Relaxed structures from a DFT study of the gas-phase ligand exchange MoHCl4 + BH3 → MoH2Cl3 + BH2Cl

They can include metastable forms and fragments. Learned potentials proposed many of the starting structures.

An intermediate (1 B, 4 Cl, 4 H and 1 Mo atoms, doublet), relaxed in ωB97X-D3(BJ):
10
pbc="F F F"
Mo -0.672 -0.057 -0.791
Cl -0.242 -2.266 -1.037
Cl -1.139 0.121 1.481
Cl -2.734 -0.107 -1.693
Cl -0.203 2.081 -1.371
H 0.82 -0.123 -1.483
B 0.788 0.1 1.354
H 1.187 -0.92 1.827
H 1.198 1.178 1.657
H 0.998 -0.008 0.057

An intermediate (1 B, 4 Cl, 4 H and 1 Mo atoms, doublet), relaxed in ωB97X-V:
10
pbc="F F F"
Mo -0.656 -0.057 -0.779
Cl -0.23 -2.265 -1.082
Cl -1.151 0.127 1.494
Cl -2.749 -0.103 -1.648
Cl -0.187 2.069 -1.417
H 0.853 -0.123 -1.438
B 0.766 0.101 1.354
H 1.176 -0.917 1.824
H 1.191 1.179 1.645
H 0.986 -0.011 0.047

The reactants' complex (1 B, 4 Cl, 4 H and 1 Mo atoms, doublet), relaxed in ωB97X-D3(BJ):
10
pbc="F F F"
Mo -0.845 -0.439 0.13
Cl 0.458 -2.24 0.51
Cl -1.642 0.15 2.085
Cl -2.416 -1.834 -0.671
Cl -1.578 1.113 -1.334
H 0.6 -0.126 -0.901
B 1.297 0.72 -0.117
H 0.508 0.787 0.874
H 1.322 1.745 -0.73
H 2.296 0.124 0.154

The reactants' complex (1 B, 4 Cl, 4 H and 1 Mo atoms, doublet), relaxed in ωB97X-V:
10
pbc="F F F"
Mo -0.833 -0.436 0.126
Cl 0.462 -2.251 0.506
Cl -1.626 0.162 2.089
Cl -2.429 -1.829 -0.659
Cl -1.57 1.115 -1.347
H 0.604 -0.134 -0.904
B 1.295 0.72 -0.119
H 0.48 0.76 0.859
H 1.316 1.753 -0.719
H 2.301 0.14 0.168
